Crystal	Space group	System	Theory	Result
NiAg	Pmma	-	optB88-vdW	density of states within about 0.2 eV of the Fermi level 1.299 states/eV per atom; mean Fermi velocity 2.193 10⁵ m/s; spin polarisation near the Fermi level -45.23 %; largest spin moment on one atom 0.226 μB
W5Mo4Fe	P4/mmm	-	DFT-PBEsol	density of states within about 0.2 eV of the Fermi level 0.603 states/eV per atom; spin polarisation near the Fermi level 0.06 %; largest spin moment on one atom 1.915 μB
Be2F3I	Cm	under uniaxial strain of +1% in the [010] direction	PET-OMAD-S+D3(BJ) (machine-learned potential)	energy relative to the unstrained cell 0.566 meV/atom; uniaxial stress, positive in tension 1.003 GPa
BaCuPS4	I-4	+1.5% isotropic strain within the (001) plane	hybrid DFT (HSE06)	volume 27 Å³ per atom